{"formula": "silver cadmium gallium telluride AgCdGaTe3", "sg": "Cm", "case": "(010) surface, 6.7 Å thick film", "xc": "DFT-r2SCAN", "surface energy per unit area [J/m^2]": 0.26}
{"formula": "In2TeS4", "sg": "I4/m", "case": "(100) surface, 7.3 Å thick film", "xc": "DFT-r2SCAN", "surface energy per unit area [J/m^2]": 0.22}
{"formula": "Pd5Au4Bi", "sg": "P4/mmm", "case": "(110) surface, 7.1 Å film", "xc": "SevenNet-l3i5 (machine-learned potential)", "remark": "doubtful: the cells may differ in a second way, such as a distortion that only some of them made, so their differences needn't come from the stated change", "surface energy per unit area [J/m^2]": 0.79}
{"formula": "Sr-Au-Zn compound SrAuZn3", "sg": "I4mm", "case": "(100) surface, 8.5 Å thick film", "xc": "DFT-PBEsol", "surface energy per unit area [J/m^2]": 0.91}
{"formula": "HfWS4", "sg": "P21", "case": "(100) surface, 5.6 Å film", "xc": "DFT-PBEsol", "surface energy per unit area [J/m^2]": 0.03}
{"formula": "La-Ag-Sn compound La2AgSn2", "sg": "P4/mbm", "case": "(100) surface, 7.6 Å thick film", "xc": "PET-OMat-S (machine-learned potential)", "surface energy per unit area [J/m^2]": 0.79}
{"formula": "gallium orthoniobate", "sg": "Pnc2", "case": "(010) surface, 9.3 Å thick film", "xc": "LAK", "remark": "doubtful: it includes the strain energy of another functional's geometry", "surface energy per unit area [J/m^2]": 1.41}
{"formula": "lanthanum cobalt nickel oxide La2CoNiO6", "sg": "R-3", "case": "(11-20) surface, 10.9 Å thick film", "xc": "MACE-MPA-0 (machine-learned potential)", "surface energy per unit area [J/m^2]": 0.84}